Computed values

Q: What does vdW-DF2 give for the HfBr4/RuO2(110) adsorption system with a bare substrate (coverage 0.85 per nm², reacted: split into HfBr3 (on O and Ru) and Br (on Ru), 1 Br-Hf bond opened) (remark: the same calculation in r2SCAN+rVV10 missed its lab check; other products may be lower)?
A: The reaction energy for chemisorption from the gas, with reaction at the surface (negative = exothermic) is -3.54 eV.